First-principles data

At the r²SCAN level, Al on the Hf sublattice at the (101) twin boundary of monoclinic HfO2 (substituting on the most compressed Hf site, charge -1, one solute atom per 0.82 nm²) (remark: not checked against measurements; no finite-size charge correction) shows a segregation energy from a substitutional site in bulk HfO2 (negative if bound) of -0.15 eV.